DFT-PBEsol run on LaGe2TaO8 in I-4, Sr substituting for La, 1 in 4 finished: computed largest gap near EF = 3.155 eV, computed energy separation between the highest filled and lowest empty states = 0.000 eV
r2SCAN+D3(BJ)-ATM run on InGa5S6 in P3m1, Zn substituting for In, 1 in 4 finished: largest local magnetic moment (spin contribution) = 0.089 μ_B
HSE12s run on CoPtCu4 in P-3m1, (10-10) surface, slab thickness = 9.0 Å finished: magnetization M = 0.35 μB/atom
HISS run on Ca2SiO4 (C2S) in C2/c, (010) surface, slab thickness = 11.0 Å finished: computed lowest direct band-gap energy E_dir = 5.974 eV
DFT (LDA) run on V3Mo in Fm-3m, neutral vanadium vacancy (Vac_V) (next to 4 Mo and 4 V), 32-site supercell, μ_V at the V-rich limit (remark: doubtful: it includes the strain energy of another functional's geometry) finished: defect formation energy = 3.25 eV
DFT-PBEsol run on YHfSb, (100) surface slab, thickness ≈ 8 Å, indices referred to the ordered cell, Gd substituted for the outermost Y finished: density of states within about 0.2 eV of the Fermi energy = 1.378 states/eV per atom, spin polarization near EF = -32.90 %, largest local magnetic moment (spin contribution) = 7.149 μ_B
PET-OMat-S (machine-learned potential) run on Mg8Pt2Bi3 in Cmmm (remark: without LO-TO splitting) finished: highest phonon wavenumber at q = 0 (without LO–TO splitting) = 284 cm⁻¹
HISS run on Pd4Au3 in Immm, (010) surface, 5.9 Å film finished: density of states within about 0.2 eV of the Fermi energy = 0.397 states/eV per atom
optB86b-vdW run on TaW2S4Se2, antimony substitutional on tantalum (Sb_Ta) in a sheet, substituted fraction x = 1/5 (remark: doubtful) finished: vacuum work function = 5.32 eV
DFT-HSE06 run on Eu2H3Br in P-3m1, (11-20) surface, slab thickness = 7.9 Å finished: E_vac − E_CBM = 1.17 eV
DFT (LDA) run on IrAg2CuAl4 in P3m1, (11-20) surface, slab thickness = 6.3 Å (remark: doubtful: it includes the strain energy of another functional's geometry) finished: surface energy γ = 1.68 J/m2
r2SCAN+rVV10 run on SiAs2 (silicon diarsenide), neutral silicon vacancy (V_Si) (site 1 of 2) in a sheet, supercell of 48 atoms finished: E_vac − E_VBM = 5.12 eV